HISS gives Ni₂TiSi₂ (Fmmm, #69) a volume of 12.4 Å³/atom.